First-principles data

cubic Y2O3 in Ia-3, vacancy of Y, on the Y site with 6 O neighbours at a mean 2.28 Å, net spin 2 μB at charge +1 and 1 μB at charge 0 by HISS (remark: the carrier changes its orbital on the way; the host also self-traps holes; such barriers missed their lab check, and real ones can be far lower) → Marcus barrier for valence-band hole capture by the 0 charge state 0.00 eV
sapphire (aluminum oxide), Irᵢ, charge -2, spin 1/2, about C1 symmetry, nucleus: Al with 6 O at 1.84 to 1.99 Å, 4.37 Å from the atom with the most spin by DD-PBE0 on HSE06 geometries (remark: a lower, rearranged state exists; the isotropic part lacks core polarization) → ²⁷Al isotropic hyperfine coupling constant 37.8 MHz, ²⁷Al anisotropic hyperfine constant b (A∥ = a + 2b) 2.55 MHz
hydrogen interstitial in the subsurface region of Mo₃Si(110) (Si-terminated), hydrogen overlayer of 10.3 atoms/nm² (7 per cell), most loosely bound atom at its most stable interstitial site within a depth of 2.15 Å, others left adsorbed by rev-vdW-DF2 → largest shift in a host atom's position caused by all hydrogen atoms in the cell 0.28 Å, elastic energy stored in the cell's host lattice by all its hydrogen atoms 0.90 eV
AlN (aluminum nitride), N_Al, charge +1, Cs symmetry, atom: the defect's N, with 3 N as neighbours by r2SCAN meta-GGA → Einstein frequency along the stiffest axis (all other atoms fixed) 664 cm^-1, Einstein wavenumber along the intermediate principal axis (all other atoms fixed) 651 cm^-1, single-atom vibrational frequency in the softest direction with all other atoms frozen 464 cm^-1
reaction Rh(acac)(CO)2(g) → Rh(s) + CH2C(OH)CHCO(g) + 1/2 C2H2(g) + 2 CO(g) + H2(g), acac: acetylacetonate by ωB97M(2) with measured sublimation enthalpies (remark: the same calculation in ωB97M-V missed its lab check) → reaction enthalpy at 298 K 4.23 eV
monoclinic zirconium dioxide in P2₁/c, Hf_Zr–C_O pair, charge -1, spin 1/2, on the O site with 4 Zr at a mean 2.21 Å, about C1 symmetry, nucleus: Zr with 6 O at 2.05 to 2.31 Å and 1 C at 2.27 Å, 2.27 Å from the atom with the most spin by PBEsol on HSE06 geometries (remark: this charge is never the stable one) → quadrupole interaction constant eQV_zz/h for zirconium-91 -22.3 MHz, atomic spin population (Voronoi partitioning) 0.085 electrons
dissociation of adsorbed Si₃H₈ into adsorbed SiH₃SiHSiH₃ and adsorbed H on Ni-terminated δ-Ni₂Si(100), axes ordered b < a < c, at a PF₃ precoverage of 2.9 nm⁻², supercell area of 1.05 nm² by harmonic transition-state theory on optB88-vdW//rev-vdW-DF2 (remark: the same calculation in rev-vdW-DF2 missed its lab check on clean surfaces' barriers; the layer rearranges into a higher form than its reference, and a lower one may exist; an adsorbate has partly split) → log10 k_b (s⁻¹ per site, unit coverages) at 300 °C 11.0
low-density amorphous InGaZnO₄ (5.24 g/cm³), Ga atom (bonded to 4 O; 3.66 Å from the defect) at interstitial H (charge -1; as a hydroxyl; nearest metals Zn at 2.5 Å, Zn at 2.6 Å, In at 2.8 Å, Ga at 2.9 Å and Zn at 3.1 Å) by r2SCAN meta-GGA (remark: not checked against measurements; a learned potential made the glass; the structure isn't a minimum in HSE06; metals trap two of the electrons, and in HSE06 such forms are almost never as stable as charge +1; without the cell's charged background, about 0.2 eV higher per unit of positive charge; with the core hole its sign may differ) → Ga 1s binding energy shift in the initial-state approximation, relative to the Ga mean in the pristine film 0.25 eV, initial-state Ga 1s core-level shift (CLS) from the same atom's binding energy in the pristine structure 0.42 eV
cyclo[C(CH3)(SiH3)CHCHCHCH] adsorbed on Si-terminated ZrSi2(021) (axes c < a < b) by rev-vdW-DF2 → shortest adsorbate-surface Si-Si bond length 2.54 Å, minimum adsorbate–surface Si–Zr distance 2.90 Å, minimum adsorbate–surface H–Zr distance 2.00 Å, minimum adsorbate–surface C–Si distance 1.97 Å, minimum adsorbate–surface C–Zr distance 2.73 Å, length of the longest C-C bond within the adsorbed species 1.55 Å
a-InGaZnO (In:Ga:Zn = 1:1:2), Zn atom (bonded to 4 O; 3.76 Å from the defect) at an O vacancy with one H 2.1 Å away (charge -1; as H on metal; the missing O was bonded to 2 Ga and 1 Zn; the metals nearest to the vacant site are Ga at 1.4 Å, Ga at 1.4 Å, Zn at 2.1 Å, In at 3.1 Å and Zn at 3.1 Å) by r2SCAN meta-GGA (remark: such values missed their lab check; a learned potential made the glass; metals trap two of the electrons, and in HSE06 such forms are almost never as stable as charge +1) → ⁶⁷Zn NMR quadrupolar coupling parameter C_Q -10.7 MHz, EFG asymmetry parameter η 0.35
reaction CoCp(CO)2* → Co(CO)2* + (Cp)* on Co/Si-terminated CoSi(100) precovered with 6.4 Cl per nm², supercell area of 1.56 nm² by harmonic transition-state theory on RPBE//rev-vdW-DF2 (remark: the surface itself rearranges; the layer rearranges into a higher form than its reference, and a lower one may exist; DFT didn't follow the whole path; may be too fast, as any rise to the separated fragments isn't counted; the reactant is unbound in this method, so this means little) → log10 k_f(200 °C) in s⁻¹ -4.6, log10 k_f(300 °C) in s⁻¹ -1.5, log10 k_f(400 °C) in s⁻¹ 0.7
breakdown of IrH(PF₃)₄* into IrH(PF₃)₃* and PF₃* on an Ir(111) surface carrying a preadsorbed O layer of 5.0 atoms per nm², supercell area of 1.61 nm² by harmonic transition-state theory on rev-vdW-DF2 (remark: this method missed its lab check on clean surfaces' barriers; any barrier to entering the layer is left out; the saddle is mainly another motion than the bond's breaking; may be too fast, as any rise to the separated fragments isn't counted) → log10 γ (reaction probability per gas-phase collision with the surface, no blocking by the layer, 300 °C) -8.7
an extra Rh atom in amorphous Sc2O3, charge 0, mean over cells' lowest sites by HSE06 on r2SCAN geometries (remark: not checked against measurements; a learned potential made the glass; the glass settled further in some cells) → solution energy (atomic Rh reference) -2.02 eV
hexagonal La2O3 in P-3m1, Al on La's site next to N on O's site, in its lowest form at each charge by HSE06 hybrid DFT (remark: not checked against measurements) → defect relaxation volume in charge state +2 at E_F = E_VBM 0.5 Å^3, ΔV_rel (q = +2, E_F = E_C) 2.2 Å^3
OH⁻ attack on Si(SiH₃)₃-H (a cluster representing silicon) with Si–H cleavage in water, 2 extra explicit H2O, [etchant] = 1 M, associative alternative to the lowest pathway found by LC-ωPBE-D3(BJ)/SMD//B3LYP-D4 (remark: this method missed its lab check) → Gibbs energy of activation at 25 °C taken as the largest increase from the reactants or any preceding minimum 75.3 kJ/mol
H-terminated Si₀.₅Ge₀.₅(100)-(2×1), one H per dimer atom, with F replacing H at 1.6 nm⁻², recoil ejection of SiF from the surface, collective outward surface-normal kick of SiF, 1 Si-Si and 2 Si-Ge substrate bonds, Si 1.55 Å below the highest atom, 1.22 nm² cell, 0 K by r2SCAN meta-GGA → length of its Si-Si bond to the surface (before the kick) 2.34 Å, ⟨d(Si-Ge)⟩ to the surface before the kick 2.42 Å, d(Si-F) within the group, prior to the kick 1.62 Å, pre-recoil total Bader charge of the fragment 0.14 e
Me-amd* + SiH₃* formation from SiH₃N(C(CH₃)(NCH₃))(CH₃)* on (110)-oriented, Co/Si-terminated CoSi₂, Me-amd: N,N'-dimethylacetamidinate by RPBE//rev-vdW-DF2 (remark: it probably has a faster way to split; DFT didn't follow the whole path) → TS energy vs. gas-phase reactant 0.66 eV
MgO in Fm-3m, N on O's site next to Na on Mg's site, charge 0, spin 1, about C2v symmetry, nucleus: O with 6 Mg at 2.09 to 2.15 Å, 2.92 Å from the atom with the most spin, mean of 2 alike by r2SCAN on HSE06 geometries (remark: in a test radical the isotropic part was over 25% off the all-electron value) → isotropic ¹⁷O hyperfine constant A_iso -5.50 MHz, A_dip(¹⁷O) (A∥ = A_iso + 2A_dip) -5.38 MHz
hydroxylated α-cristobalite SiO₂(101) (single silanols, 4.9 OH/nm²), band of the C-C stretch of CH3 bonded to C (mixed with the antisymmetric N-C stretch of CH2 bonded to C and N; rock of CH3 bonded to C; one mode per cell) at the reacting site after the step O-SiMe3* + SiH2(NEt2)2 → O-SiH2(NEt2)* + SiMe3(NEt2) (earlier: SiMe3(NMe2) binds at O-H and loses NMe2 as HNMe2), 1.6 nm² surface cell by rev-vdW-DF2 (remark: not checked against measurements; the product may have lower forms) → infrared intensity I_⊥ (per cell, field perpendicular to the surface plane) 2.9 km/mol
SiHN(CH₃)₂* dissociation into N(CH₃)₂* + SiH* on ScSi(010) with a mixed Sc/Si termination (c < a < b) by harmonic transition-state theory on rev-vdW-DF2 (remark: this method missed its lab check on barriers) → log10 k_f(200 °C) in s⁻¹ 10.2, log10 k_f(300 °C) in s⁻¹ 10.8, log10 k_f(400 °C) in s⁻¹ 11.2, log10 k_b (s⁻¹ per site, unit coverages) at 300 °C 6.0
(001)-oriented rock-salt MgO/ZnO superlattice, 3/1 cation-plane stacking, zero stress, P4/mmm symmetry by r2SCAN+rVV10 (remark: not checked against measurements) → effective CN of Zn atoms 6, maximum displacement of zinc atoms from their ideal sites 0.00 Å, maximum displacement of oxygen atoms from their ideal sites 0.02 Å
the reaction Ti(N(CH3)2)3Cp(g) + 2 SiH2Cl2(g) → TiSi2(s) + CpH(g) + 3 CH3NCH2(g) + H2(g) + 4 HCl(g) by CCSD(T) with measured sublimation enthalpies and rev-vdW-DF2's formation energy of the solid → reaction enthalpy at 298 K 6.45 eV
MoSi₂ (molybdenum disilicide) in P6₂22, C40-type, [2-1-10] tensile loading, transverse and shear stresses relaxed by r2SCAN meta-GGA (remark: treated as a metal, though r2SCAN gives it a small gap) → interatomic distance for the most elongated Si–Si neighbor pair under 0% tensile strain 2.670 Å, interatomic distance for the most elongated Si–Si neighbor pair under 1% tensile strain 2.690 Å, interatomic distance for the most elongated Si–Si neighbor pair under 2.5% tensile strain 2.723 Å, interatomic distance for the most elongated Si–Si neighbor pair under 5% tensile strain 2.779 Å, interatomic distance for the most elongated Si–Si neighbor pair under 7.5% tensile strain 2.836 Å, interatomic distance for the most elongated Si–Si neighbor pair under 10% tensile strain 2.896 Å
gaseous Mo(CO)4(py), name: tetracarbonyl(pyridine)molybdenum by ωB97M-V//ωB97X-D3(BJ) (remark: not checked against measurements) → vertical ionization energy 7.08 eV, E(neutral) − E(anion) with both at the neutral equilibrium geometry 0.81 eV, adiabatic electron affinity EA_ad 0.97 eV, negative-ion vertical detachment energy 1.19 eV